Computed values

formula; space group; system; theory; calculated band gap [eV]
ScZrCu2Ga2; P-6m2; on the lattice of YZrCu2Ga2; DFT (PBEsol); 0.00
Sc6InBi2S3; C2/m; on the lattice of Sc6InGa2S3; r2SCAN+rVV10; 0.00